Simulation summary

1. MnAlF5 (No. 63): PBE+U net magnetic moment μ 0.00 μ_B/atom
2. Mn2Fe2N (No. 51), +1.5% uniaxial deformation along [010]: PBEsol (remark: doubtful) net magnetic moment μ 0.75 μ_B/atom
3. MnFeCo2 (No. 44), under biaxial strain of +2.4% in the (001) plane: LDA net magnetic moment μ 2.29 μ_B/atom
4. VAsBr (No. 65), pressurized to 4 GPa: HSE03 net magnetic moment μ 0.12 μ_B/atom
5. CrFePt2 (No. 47): PBEsol net magnetic moment μ 0.00 μ_B/atom
6. Gd2SSe2 (P-6m2): rSCAN net magnetic moment μ 2.80 μ_B/atom
7. Ag2NiCrF7 (No. 74): PBE+U net magnetic moment μ 0.46 μ_B/atom
8. FeS (No. 166), at the lattice parameters of MnS: PBE net magnetic moment μ 0.00 μ_B/atom
9. NiCrS2Br2, two-dimensional crystal: AM05 net magnetic moment μ 0.46 μ_B/atom
10. YCo3 (No. 166): LDA net magnetic moment μ 0.50 μ_B/atom; vs experimental value: saturation moment per atom 0.38 μB (crystalline, average Co moment)
11. Ca2LaFeO6 (R-3): PBE net magnetic moment μ 0.30 μ_B/atom
12. HfNbTi2O8 (No. 47): r2SCAN net magnetic moment μ 0.03 μ_B/atom